First-principles data

monoclinic gallium(III) oxide, Hᵢ-Be_Ga complex, charge 0, at a 4-fold site of Ga, Cs symmetry, local vibrational mode: the highest of 3, mainly a stretch of O-H / DFT-r2SCAN / anharmonic fundamental frequency in the independent-mode approximation 3501 cm⁻¹ / anharmonic first-overtone frequency 6826 cm⁻¹ / anharmonically corrected fundamental band position after H-to-D exchange 2580 cm⁻¹ / anharmonic isotopic frequency ratio ν_H/νD 1.357 / anharmonic frequency shift relative to the harmonic value -4.6 %